Simulation summary

Formula; Space group; Functional; Result; measured
Sr2AgCuO4; P4/mmm; HSE06; computed electronic band gap 0.00 eV; -
monoclinic Rb₂CeU₂Se₆; C2/m; HSE06; computed smallest direct band-gap energy E_g,dir 0.83 eV; -
monoclinic Ca₅Au₅Zn₂; C2/m; r2SCAN; density of states at the Fermi level 0.50 per eV per atom; -
tetragonal CaSbSe₂F; P4/nmm; r2SCAN+rVV10; "volume-normalised absorption cross-section of a small spherical particle in water over 400–700 nm 24 μm²/μm³; volume-normalised absorption cross-section of a small spherical particle in water over 700–1350 nm 2.1 μm²/μm³"; -
monoclinic KYbSiS₄; P2₁; r2SCAN; elastic stiffness C46 0.0 GPa; -
orthorhombic MnSn₂S₄; Cmmm; r2SCAN; "n(Mn 3d) per atom summed over filled states 5.2; occupied Mn 3d band center relative to the Fermi level -3.04 eV; n(Sn 5s) per atom summed over filled states 1.6; occupied Sn 5s band center relative to the Fermi level -6.64 eV; n(Sn 5p) per atom summed over filled states 1.8; n(S 3p) per atom summed over filled states 4.7"; -
AgV6O15; Cm; HSE06; magnitude of the largest V magnetic moment within atomic spheres 0.35 Bohr magnetons; -
tetragonal Mn₆FeSnN₂; P4/mmm; r2SCAN; "zz component of the Fe electric-field-gradient tensor in its principal axis system -2.23 ×10²¹ V/m²; asymmetry parameter η of the Fe EFG tensor 0.00; zz component of the Sn electric-field-gradient tensor in its principal axis system 6.05 ×10²¹ V/m²; asymmetry parameter η of the Sn EFG tensor 0.00; zz component of the N electric-field-gradient tensor in its principal axis system 0.06 ×10²¹ V/m²; asymmetry parameter η of the N EFG tensor 0.00"; -
monoclinic Ba₂InIrO₆; C2/m; HSE06; "smallest principal electron effective mass 1.3 m_0; electron effective mass m_n* (density of states) 2.3 m_0; effective conduction band density of states (300 K) 8.9e+19 cm⁻³; effective mass (holes) 8.8 m_0; hole effective mass along the lightest direction 7.2 m_0; largest principal hole effective mass 11 m_0"; -
monoclinic CaAu₂(SO₄)₄; C2/m; r2SCAN+SOC; "SOC-induced valence-band spin splitting 0.00 meV; coefficient α of the SOC-induced valence-band spin splitting 0.00 eV Å; spin splitting Δ_CB 0.00 meV; conduction-band spin-splitting coefficient α 0.00 eV Å"; -
tetragonal MnPt₂Zn; P4/mmm; r2SCAN; "plasma energy 5.18 eV; √⟨v_F²⟩ 7.57 ×10⁵ m/s; electrical resistivity times electron MFP 14.5 ×10⁻¹⁶ Ω m²; ω_p,min 4.67 eV; Drude plasma energy (maximum over directions) 6.08 eV; product of bulk resistivity and mean free path (ρ_0λ) along the optimal axis 11.1 ×10⁻¹⁶ Ω m²"; -
orthorhombic Zn₂(TeO₃)Br₂; Pccn; r2SCAN+rVV10; "energy above the ground-state hull 0.0 meV per atom; E_coh per atom 3.43 eV per atom; calculated density 4.84 g cm⁻³; energy of formation including the spin-orbit interaction -1.249 eV per atom"; density 4.725 g/cm³ (orthorhombic, single crystal, calculated from X-ray cell)
orthorhombic Mg₆Zn₅Ga; Cmmm; r2SCAN; "NN Mg–Zn separation 2.81 Å; NN Mg–Ga separation 2.84 Å"; -
Ca8In2Al; Immm; r2SCAN; "NN Ca–Al separation 3.17 Å; NN Ca–In separation 3.36 Å; shortest Ca–Ca distance 3.43 Å"; -
YIn(BO3)2; R-3; r2SCAN; energy separation between the two highest valence bands 0.21 eV; -
Ag2PO3F; C2/c; r2SCAN; "zz component of the P electric-field-gradient tensor in its principal axis system 7.62 ×10²¹ V/m²; asymmetry parameter η of the P EFG tensor 0.04; zz component of the F electric-field-gradient tensor in its principal axis system 17.1 ×10²¹ V/m²; asymmetry parameter η of the F EFG tensor 0.06"; -
tetragonal ZrTiRh; P4/nmm; r2SCAN; resistivity × MFP, worst axis 29.0 ×10⁻¹⁶ Ω m²; -
orthorhombic Mg₃Pt₄Ge₄; Immm; r2SCAN; "plasma energy 4.84 eV; √⟨v_F²⟩ 7.16 ×10⁵ m/s; electrical resistivity times electron MFP 16.4 ×10⁻¹⁶ Ω m²; ω_p,min 4.24 eV; Drude plasma energy (maximum over directions) 5.44 eV; product of bulk resistivity and mean free path (ρ_0λ) along the optimal axis 14.7 ×10⁻¹⁶ Ω m²"; -
CuAu6Zn2; P42/mnm; r2SCAN; average interband ε₂ between 800 and 2500 nm 27; -
orthorhombic Rh₃Te₂; Ibam; r2SCAN; average interband ε₂ between 800 and 2500 nm 34; -
orthorhombic Ba₃Au₂Sn₃; Cmcm; r2SCAN; "NN Au–Sn separation 2.80 Å; NN Ba–Au separation 3.42 Å; NN Ba–Sn separation 3.53 Å"; -
tetragonal Tl₄OF₂; I4̄2m; r2SCAN+rVV10; "electron effective mass m_n* (density of states) 0.50 m_0; effective conduction band density of states (300 K) 8.8e+18 cm⁻³; energy offset of the second conduction band from the first 0.14 eV; effective mass (holes) 1.1 m_0; valence-band density-of-states effective mass 5.7 m_0; effective DOS N_v (T = 300 K) 3.4e+20 cm⁻³"; -
tetragonal Ti₄IrPd; P4/mmm; r2SCAN; "Re(ε) at 633 nm 3.1; ε″(633 nm) 30"; -
tetragonal Nb₆MoCr; I4/mmm; r2SCAN; net spin moment 0.14 μB/atom; -
orthorhombic YAuSe₂; Ima2; r2SCAN; atomic volume 23.9 Å^3/atom; -
hexagonal Ta₄SnB₃; P6₃/mmc; r2SCAN; "n(Ta 5d) per atom summed over filled states 3.9; occupied Ta 5d band center relative to the Fermi level -3.33 eV; n(Sn 5s) per atom summed over filled states 1.4; occupied Sn 5s band center relative to the Fermi level -8.22 eV; n(Sn 5p) per atom summed over filled states 2.7; occupied Sn 5p band center relative to the Fermi level -3.93 eV"; -
Cs2TlPaS4; P2/m; r2SCAN+rVV10; computed electronic band gap 1.28 eV; -
Ti6Zn2CN; Fm-3m; r2SCAN; atomic volume 14.0 Å^3/atom; -
hexagonal Sc₃AuAl₃Ge₂; P6̄2m; r2SCAN; DOS at E_F with SOC 0.59 per eV per atom; -
tetragonal RuAg₂Zn₅; I4/mmm; r2SCAN; bulk elastic modulus 125 GPa; -
tetragonal La₅Pd₂Au; I4/mcm; r2SCAN; computed electronic band gap 0.00 eV; -
tetragonal Ba₂AgZn₃Al₄; P4̄m2; r2SCAN; "optical reflectivity R at 450 nm 52 %; optical reflectivity R at 550 nm 55 %; optical reflectivity R at 633 nm 54 %; optical reflectivity R at 650 nm 54 %"; -